1. Al₂SiO₅ in the amorphous state, reaction Al-O + HCl → Al-Cl + H-O of one molecule with one Al-O bond, pre-reaction complex at one 1.92 Å bond chosen for its low TS energy, attacked Al coordinated by 5 O, leaving O by 3 Al at 124° and 127° to that bond: r²SCAN+rVV10 (remark: a learned potential made the glass) internuclear distance r between the attacked aluminum and the leaving oxygen 1.92 Å, distance between the attacked Al and the Cl of the molecule 3.58 Å, d(Cl_molecule–H_transferred) 1.33 Å, interatomic distance between the departing O and the migrating H 3.86 Å
2. amorphous Al3O3N, reaction Al-O + HBr → Al-Br + H-O of one molecule with one Al-O bond, at one 1.84 Å bond picked as typical, with the attacked Al bonded to 4 O and 1 N, and the leaving O to 3 Al at angles of 95° and 122° to the bond, in the product: r²SCAN+rVV10 (remark: a learned potential made the glass; other bonds change too; the attacked bond doesn't fully break) internuclear distance r between the attacked aluminum and the leaving oxygen 2.00 Å, distance between the attacked Al and the Br of the molecule 2.61 Å, d(Br_molecule–H_transferred) 2.70 Å, interatomic distance between the departing O and the migrating H 0.99 Å